bare Co(0001) surface, ordered monolayer of the phosphonic acid C8H19O3P (R-PO(OH)2 → RPO3* + H2, R = octyl), 3.81 molecules per nm², 1 per cell
functional: r²SCAN+rVV10 on rev-vdW-DF2 geometries
remark: not checked against measurements
reaction energy per molecule relative to the uncoated surface and gas-phase molecules (negative = favorable): -1.60 eV
Φ_bare: 5.11 eV

amorphous InGaZnO4 of low density (4.75 g/cm³), In atom (bonded to 5 O; 2.95 Å from the defect) at interstitial H (charge +1; as a hydroxyl; nearest metals Ga at 2.5 Å, In at 2.8 Å, In at 2.9 Å, In at 3.0 Å and In at 3.0 Å)
functional: r²SCAN
remark: such values missed their lab check, which had only other elements; a learned potential made the glass; includes a lasting rearrangement of the glass
C_Q (e²qQ/h) of ¹¹⁵In: 80 MHz
quadrupolar asymmetry parameter η_Q: 0.03

palladium segregated at the Mo(001)∥TiN(001) coincidence interface, substituting on the most compressed Mo site, one solute atom per 0.79 nm², matched at 8:9 surface cells, rotated by 45°, TiN strained by -0.7% and -0.7%
functional: r²SCAN
remark: not checked against measurements; an idealized interface, with no sites tried inside the TiN
segregation energy relative to a substitutional site in bulk Mo (negative = favorable segregation): -0.79 eV

gas-phase reaction Al(CH3CH(CH3)O)(CH3)2 + cyclo[NHSiH2NHSiH2] → Al(NHSiH2NHSiH2OCH(CH3)2)(CH3)2, second reactant: a molecular model of a silazane ring of two Si; surface modeled: silicon nitride
functional: ωB97M-V//ωB97X-D3(BJ)
remark: not checked against measurements; the new group bends back onto the metal, which a surface may not allow; a structure keeps a stray imaginary mode; the bond is only partly broken in the product
reaction enthalpy ΔH_r (298 K): -172.7 kJ/mol
reaction Gibbs energy Δ_rG at 100 °C and 1 bar: -97.3 kJ/mol
reaction Gibbs energy Δ_rG at 200 °C and 1 bar: -77.6 kJ/mol
reaction Gibbs energy Δ_rG at 300 °C and 1 bar: -58.1 kJ/mol
reaction Gibbs energy Δ_rG at 400 °C and 1 bar: -38.9 kJ/mol

free pair of neutral hydrogen and iodine atoms, lowest electronic state found, head-on collision, by centre-of-mass energy
functional: scalar-relativistic r²SCAN
remark: not checked against measurements
internuclear separation at closest approach for E = 1 eV: 1.159 angstrom
internuclear separation at closest approach for E = 3 eV: 1.098 angstrom
internuclear separation at closest approach for E = 10 eV: 0.965 angstrom
internuclear separation at closest approach for E = 30 eV: 0.781 angstrom
internuclear separation at closest approach for E = 100 eV: 0.544 angstrom
internuclear separation at closest approach for E = 300 eV: 0.3615 angstrom

aqueous conversion of [Ti(SO4)2(H2O)4] (pentagonal bipyramidal, singlet, ligand bound by 3 sulfuryl O) to [Ti(SO4)2(H2O)4] (octahedral, singlet, ligand bound by 2 sulfuryl O), ligand, in any protonation state: sulfate
functional: ωB97M-V/SMD//B3LYP-D4 with no outer waters
remark: not checked against measurements
standard free energy change ΔG° at 25 °C: 2.3 kJ/mol

wurtzite Al0.75Sc0.25N with B on 8.33% of the cation sites, (0001) film at -1% biaxial strain, one quasi-random Al32Sc12B4N48 cell, lowest unconstrained path found for polarization reversal in 48 formula units
functional: r²SCAN
remark: not checked against measurements
ΔE_sw (switching barrier): 59.9 meV per formula unit

NbBr₄ + SiBrCl₃ abstraction channel of the gas-phase NbBr₅ + SiCl₃ reaction
functional: ωB97X-D3(BJ)
Hirshfeld charge of Nb in the first product: 0.55 e
r_Si–Br (new bond in product 2): 2.18 angstrom
MBO(Si–Br) for the new bond in the second product: 1.25
partial atomic charge of silicon in the second product (Hirshfeld method): 0.32 e

amorphous 1:2:1 indium-gallium-zinc oxide, O atom (bonded to 2 In and 1 Ga; 3.57 Å from the defect) at an O vacancy (charge 0; the missing O was bonded to 3 In; nearest metals In at 1.8 Å, In at 2.0 Å, In at 2.6 Å, Ga at 3.4 Å and Ga at 4.0 Å)
functional: HSE06 on r²SCAN geometries
remark: such values missed their lab check; a learned potential made the glass; includes a lasting rearrangement of the glass
¹⁷O quadrupolar coupling constant C_Q: 4.96 MHz

gas-phase oxidative addition WCp2 + Si2H6 → W(SiH3)2Cp2
functional: PW6B95-D3(BJ)//ωB97X-D3(BJ)
remark: the same calculation in ωB97M-V missed its lab check on transition metals' reaction enthalpies; strong spin-orbit coupling is left out
reaction enthalpy ΔH_r (298 K): -239.2 kJ/mol

gallium nitride (GaN), As_{N}–V_{Ga} pair, charge -2, spin 1/2, about Cs symmetry, nucleus: Ga with 4 N at 1.87 to 2.00 Å, 3.93 Å from the atom with the most spin, mean of 2 alike
functional: DD-PBE0 on HSE06 geometries
⁶⁹Ga quadrupole coupling constant: -25.6 MHz
∫(ρ↑ − ρ↓) dV over the atom's Voronoi cell: 0.002 electrons

magnesium oxide (MgO) [Fm-3m], PKA on the Mg sublattice, bonded to 6 O, 184-atom cell at 0 K, kicked about 3° off [111], 52° from pointing at a bonded neighbour, on a line that passes 0.2 Å from the O atom 3.6 Å ahead, one trajectory after a recoil of 67.5 eV
functional: r²SCAN molecular dynamics
PKA displacement at t = 34.33 fs: 3.22 angstrom
PKA displacement at t = 50.86 fs: 3.09 angstrom
PKA displacement at t = 77.13 fs: 2.30 angstrom
PKA displacement at t = 114.33 fs: 0.06 angstrom
PKA displacement at t = 171.17 fs: 0.27 angstrom
PKA displacement at t = 256.66 fs: 0.35 angstrom

gas-phase reaction SbH2(OMe) → SbH + MeOH
functional: CCSD(T)//PBE0-D3(BJ)
remark: not checked against measurements; the products need a change of spin
ΔH‡_298K for a single step: 190.9 kJ/mol

a-SiO₂ (4.1 OH/nm²), reaction MeSO3H → O3SMe* + H* (by O-H scission, opening one of the surface's Si-O bonds; MeSO3H = methanesulfonic acid), 1.45 nm² cell, gas at 10 Pa
functional: transition-state theory on optB88-vdW//r²SCAN+rVV10
remark: r2SCAN+rVV10 missed its lab check on sticking probabilities; a lower path may exist; one patch of a glass that a learned potential made; the product can fall back, so it assumes a further step that takes 1 s; the slab has a lower form; with estimated vibrations
log10 of the net rate per site in s⁻¹ at 150 °C, ignoring competing reactions: -4.5
log10 of the net rate per site in s⁻¹ at 250 °C, ignoring competing reactions: -4.3
log10 of the net rate per site in s⁻¹ at 350 °C, ignoring competing reactions: -6.2
log10 of the net rate per site in s⁻¹ at 450 °C, ignoring competing reactions: -7.6

hydroxylated m-ZrO₂(-111) slab with 4.5 bridge-bonded OH per nm² of surface, C atom (bonded to 2 C and N) of intact adsorbed aniline, coverage 0.75 per nm²
functional: r²SCAN on r²SCAN+rVV10 geometries
remark: a bond of the surface opens
Bader charge on C in the ground state: 0.24 e
final-state Bader charge of C, including the core-hole charge: -0.85 e
change in adsorbate Bader electron population from the ground state to the core-hole state (overestimates electron transfer): 0.15

gaseous Ni(C2Me2)(CO)3, name: (2-butyne)tricarbonylnickel
functional: binary-encounter-Bethe (BEB) theory on Hartree-Fock orbitals with an ωB97M-V threshold
remark: not checked against measurements; its ionization threshold is unsure; Hartree-Fock's electronic state may differ from DFT's
peak total electron-impact ionisation cross-section: 19.2 Å²
E(σ_max) for electron-impact ionization: 98 eV

Ru-Al compound RuAl [Pm-3m], Sn_{Ru}, rich limits set by the pure elements or spontaneous vacancies, ignoring other compounds
functional: optB86b-vdW on r²SCAN geometries
remark: not checked against measurements; may not be converged with the cell's size
solution energy of Sn under Ru-rich conditions, relative to bulk Sn: 1.21 eV
solution energy of Sn under Al-rich conditions, relative to bulk Sn: -0.04 eV

Ru/Ru(0001), single adatom at a B-type step
functional: GGA-PBEsol
remark: the same calculation in r2SCAN+rVV10 missed its lab check on metal adatoms; functionals disagree on its spin
adsorption energy of the adatom attached to the step from the lower terrace, free-atom reference (negative = bound): -6.879 eV

monolayer SnSe in the SnS structure, at +2% strain along the armchair axis with the other axis held, relaxed from a polar start
functional: GGA-PBEsol
remark: not checked against measurements
calculated bandgap energy: 0.69 eV

reaction Rh(MeCp)* + O* → Rh(cyclo[C(CH2)CHCHCHCH])* + OH* on Rh(211)
functional: optB88-vdW//rev-vdW-DF2
remark: the same calculation in rev-vdW-DF2 missed its lab check
E_a relative to separately adsorbed reactants: 1.43 eV

the gas-phase reaction MoOF4 + Si(OH)(OSiH3)3 → MoO(OH)F3 + SiF(OSiH3)3, second reactant: a molecular model of a lone silanol; surface modeled: silica
functional: PBE0-D3(BJ)//ωB97X-D3(BJ)
remark: not checked against measurements
reaction enthalpy ΔH_r (298 K): -18.7 kJ/mol

gaseous MnCl3, name: manganese trichloride
functional: B2GP-PLYP-D3(BJ)//ωB97X-D3(BJ)
remark: not checked against measurements; spin-contaminated
vertical detachment energy of the anion: 5.45 eV

gaseous Cu2C4H6O4 in the saturated vapor over solid Cu(OAc), chain structure, space group P21/m, 4 formula units per primitive cell
functional: r²SCAN+rVV10//rev-vdW-DF2
remark: the same calculation in rev-vdW-DF2 missed its lab check on differences between like compounds; melting and decomposition are ignored; a free molecule has an imaginary mode
molar fraction at a saturation vapour pressure of 1 Torr: 1

MgCp2 adsorbed on bare bixbyite In2O3(111), coverage 0.56 per nm², intact
functional: RPBE-D3//r²SCAN+rVV10
remark: not checked against measurements; partly dissociated, with a bond stretched by over 18%
adsorption energy, defined as E(adsorbate/surface) − E(surface) − E(free adsorbate): -1.74 eV

F dopant on the O site at the 180° (010) domain wall in orthorhombic Pca2_1 HfO₂, with the tetragonal pattern reversed and the polar layers in register, which is locally Pbca, charge +1, defect at (0.25, 0.25, 0.25) of the non-polar parent's cell, 4-fold O site, one defect per 53 Å² of wall, wall moving with oxygen crossing the cation plane
functional: LDA on r²SCAN+rVV10 geometries
remark: not checked against measurements; uncorrected for its images' field, which can attract the wall
easier-direction activation barrier for a domain-wall step across the defect: 0.930 eV
energy barrier for the domain wall to step through the defect in the harder direction: 0.949 eV
overall energy barrier for the domain wall to pass the defect, easier direction: 0.963 eV
overall energy barrier for the domain wall to pass the defect, harder direction: 0.963 eV

Σ5 (001) twist grain boundary in rock-salt TaC
functional: r²SCAN
remark: not checked against measurements
separation work: 0.98 J/m²

MFM capacitor at 0 V (ferroelectric: tetragonal P4mm BaTiO₃ (001), both electrodes: Ir (001)), 16 cation planes thick, ending in TiO2 below and BaO above, fcc Ir strained to fit the film, abrupt single-domain model, polarized toward the top interface, planes counted from the interface that the polarization points away from
functional: r²SCAN+rVV10
remark: not checked against measurements
out-of-plane polar off-centering of cations relative to anions in cation plane 1: 0.06 angstrom
out-of-plane polar off-centering of cations relative to anions in cation plane 2: 0.18 angstrom
out-of-plane polar off-centering of cations relative to anions in cation plane 3: 0.16 angstrom
out-of-plane polar off-centering of cations relative to anions in cation plane 4: 0.16 angstrom
out-of-plane polar off-centering of cations relative to anions in cation plane 5: 0.16 angstrom
out-of-plane polar off-centering of cations relative to anions in cation plane 6: 0.15 angstrom

electron-impact ion-pair formation from gas-phase XeF₃ giving XeF₂⁺ and F⁻
functional: B2GP-PLYP-D3(BJ)//ωB97X-D3(BJ)
remark: not checked against measurements
reaction threshold energy from thermochemistry at 0 K: 9.11 eV

Y-Pd compound YPd [Cmcm]
functional: RPBE + Boltzmann transport
remark: the same calculation in r2SCAN missed its lab check
a-axis phonon-limited resistivity at 373 K: 19.3 μΩ·cm
electron-phonon resistivity at 373 K along [010]: 31.5 μΩ·cm
phonon-limited electrical resistivity along c at 373 K: 13.1 μΩ·cm
average electrical resistivity over crystal directions at 373 K, phonon scattering only: 18.8 μΩ·cm

Cl/β-Ga₂O₃(010) (bare surface), coverage 0.73 per nm²
functional: r²SCAN+rVV10
remark: the gap nearly closes, so it's sensitive to the cell and method; the surface is metastable, as it has a lower form
net Bader charge of the adsorbate: -0.57 e
change in vacuum level on adsorption: 0.20 eV
magnitude of the net Hirshfeld spin moment on the adsorbate: 0.00 μB

amorphous 1:3:6 indium-gallium-zinc oxide, Zn atom (bonded to 3 O; to 4 O without the defect; 2.36 Å from the defect) at an O vacancy holding one H (charge -1; as H on metal; the missing O was bonded to 1 In, 1 Ga and 1 Zn; nearest metals Ga at 2.1 Å, Zn at 2.3 Å, Zn at 3.1 Å, In at 3.4 Å and Zn at 3.5 Å)
functional: r²SCAN
remark: such values missed their lab check; a learned potential made the glass; it may ionize in a larger cell; metals trap two of the electrons, and in HSE06 such forms are almost never as stable as charge +1
⁶⁷Zn quadrupole coupling constant (C_Q): 48.5 MHz
quadrupolar asymmetry parameter η_Q: 0.42

bcc Mo(110) / P63/mmc Al3Ir(11-20) junction, listed from the bottom up, matched at 9:1 surface cells, strained by up to 2.8%, close-packed rows parallel
functional: PBEsol + Landauer transport
remark: the same calculation in r2SCAN missed its lab check on sharp joins of pure metals; an idealized interface
specific resistance: 4.97 fΩ m²
average probability that an electron coming from the lower Mo is reflected: 88.6 %
mean electron reflection probability, upper Al₃Ir side: 53.6 %
Landauer conductance per unit area: 0.1431 ×10¹⁵ S/m²